First-principles data

When the reaction CH3CH2OH* → CH3CHOH* + H* on Mo(110) precovered with 5.3 Br per nm² (1.12 nm² cell) is calculated with harmonic transition-state theory on optB88-vdW//rev-vdW-DF2 (remark: the same calculation in rev-vdW-DF2 missed its lab check on clean surfaces' barriers; the barrier may be too high, as the path starts above the reactants' lowest state; the layer rearranges into a higher form than its reference, and a lower one may exist; any barrier to entering the layer is left out), the base-10 logarithm of the reaction probability per incident gas molecule at 300 °C, if not blocked by the layer is -5.1.
We ran harmonic transition-state theory on optB88-vdW//rev-vdW-DF2 on the elementary step SiI2* + * → SiI* + I* on tetragonal MoSi2(112) with Si termination (remark: the same calculation in rev-vdW-DF2 missed its lab check on barriers) and found that its log10 of the reactive uptake coefficient per gas-surface collision at T = 300 °C is 0.0.
We ran harmonic transition-state theory on RPBE//rev-vdW-DF2 on the reaction AlCl* → Al* + Cl* on Al/Ni-terminated NiAl(110) precovered with 10.7 O per nm² (0.94 nm² cell) (remark: the surface itself rearranges; any barrier to entering the layer is left out; only an estimate, as no saddle converged) and found that its base-10 logarithm of the reaction probability per incident gas molecule at 300 °C, if not blocked by the layer is 0.0.
We ran harmonic transition-state theory on r2SCAN+rVV10//rev-vdW-DF2 on the reaction Ru(EtCp)(dmpd)* → Ru(CH3C(CH)CHC(CH2)CH3)(EtCp)* + H* on Ru(0001) precovered with 0.6 dmpd per nm² (1.59 nm² cell, dmpd: 2,4-dimethylpentadienyl) (remark: the same calculation in rev-vdW-DF2 missed its lab check on clean surfaces' barriers; any barrier to entering the layer is left out; may be too fast, as any rise to the separated fragments isn't counted) and found that its base-10 logarithm of the reaction probability per incident gas molecule at 300 °C, if not blocked by the layer is 0.0.
When the reaction Rh(acac)(cod)* → Rh(CH3C(O)CHC(CH2)O)(cod)* + H* on Rh(111) precovered with 3.8 NH per nm² (1.57 nm² cell, acac: acetylacetonate, cod: 1,5-cyclooctadiene) is calculated with harmonic transition-state theory on optB88-vdW//rev-vdW-DF2 (remark: the same calculation in rev-vdW-DF2 missed its lab check on clean surfaces' barriers; the barrier may be too high, as the path starts above the reactants' lowest state; any barrier to entering the layer is left out; may be too fast, as any rise to the separated fragments isn't counted), the base-10 logarithm of the reaction probability per incident gas molecule at 300 °C, if not blocked by the layer is 0.0.
When the reaction Ir(MeCp)(chd)* → Ir(cyclo[C(CH2)CHCHCHCH])(chd)* + H* on Ir(111) precovered with 3.7 NH per nm² (1.61 nm² cell, chd: 1,3-cyclohexadiene) is calculated with harmonic transition-state theory on optB88-vdW//rev-vdW-DF2 (remark: the same calculation in rev-vdW-DF2 missed its lab check on clean surfaces' barriers; the search may have missed a lower arrangement of the layer; any barrier to entering the layer is left out; may be too fast, as any rise to the separated fragments isn't counted), the base-10 logarithm of the reaction probability per incident gas molecule at 300 °C, if not blocked by the layer is -5.7.
We ran harmonic transition-state theory on RPBE//rev-vdW-DF2 on the reaction HI* → H* + I* on Al-terminated θ-CuAl2(001) precovered with 13.7 O per nm² (slab cell with a surface area of 1.46 nm²) (remark: the layer has a lower arrangement that the search missed; the barrier may be far too high, as the path may not begin at the reactant's lowest pose; the saddle has no imaginary mode on a rigid slab; the surface itself rearranges; counts from the reactant's rearranged layer; the top may be too high, as its layer is in a higher form than the reactant's; may include a further rebuilding of the surface; the saddle is mainly another motion than the bond's breaking) and found that its base-10 logarithm of the reaction probability per incident gas molecule at 300 °C, if not blocked by the layer is -20.4.
We ran harmonic transition-state theory on rev-vdW-DF2 on the reaction Ti(N(CH3)2)2Cl2* → Ti(N(CH3)2)Cl2* + N(CH3)2* on Si-terminated C54-TiSi2(111) precovered with 17.6 Si per nm² (slab cell with a surface area of 1.36 nm²) (remark: this method missed its lab check on clean surfaces' barriers; the layer has a lower arrangement that the search missed; the saddle has no imaginary mode on a rigid slab; counts from the reactant's rearranged layer; the search may have missed a lower arrangement of the layer; DFT didn't follow the whole path) and found that its log10 of the reactive uptake coefficient per gas-surface collision at T = 300 °C is -0.4.